Calculated properties

At the r²SCAN level, tetragonal AlRu$_{2}$Ge (space group #123) shows a V/N of 13 Å³/atom. At the r²SCAN level, rhombohedral Al$_{3}$Co$_{8}$Cr$_{4}$Ge (space group #166) shows an E$_{f}$ of -0.2 eV per atom. According to r²SCAN with spin–orbit coupling, BaSrH3Br (space group P3m1) has a SOC-corrected r2SCAN band gap of 2.60 eV. According to r²SCAN, monoclinic Ru$_{3}$Ca$_{2}$O$_{8}$ (space group #12) has an elastic stiffness C11 of 193 GPa, an elastic stiffness C12 of 86.4 GPa, an elastic stiffness C13 of 90.1 GPa, an elastic stiffness C22 of 270 GPa, an elastic stiffness C23 of 111 GPa and an elastic stiffness C33 of 200 GPa. According to r²SCAN, Ca2Ni3GaSi4 (space group P-4m2) (remark: metallic, and in good metals electrons carry most of the heat) has a Pugh's ductility index (B/G) of 1.98, a longitudinal elastic wave velocity (v$_{l}$) of 6.35 km s⁻¹, a transverse elastic wave velocity v$_{t}$ of 3.49 km s⁻¹, a Debye sound velocity v$_{D}$ of 3.89 km s⁻¹, a Debye temperature of 464 K and a minimum phonon thermal conductivity of 1.2 W/m-K. At the r²SCAN+rVV10 level, monoclinic PaTl$_{2}$NaS$_{4}$ (space group #10) shows a mean Bader effective charge Q$_{B}$ of Na of 0.86 e, a mean Bader effective charge Q$_{B}$ of Tl of 0.61 e, a mean Bader effective charge Q$_{B}$ of Pa of 2.31 e and a mean Bader effective charge Q$_{B}$ of S of -1.10 e. At the r²SCAN level, cubic InPt$_{7}$ (space group #225) shows an unscreened plasma frequency of 5.78 eV, a Fermi-surface rms average of v$_{F}$ of 4.02 ×10⁵ m/s and a bulk resistivity × electron mean free path of 6.56 ×10⁻¹⁶ Ω m². According to r²SCAN, orthorhombic InNb$_{3}$C (space group #63) has a shear modulus of elasticity of 56.2 GPa, a Young's modulus of 151 GPa, a ν of 0.35, a mass density of 8.23 g/cm3, a hydrostatic bulk modulus of 158 GPa and a Ranganathan–Ostoja-Starzewski anisotropy index of 1.4.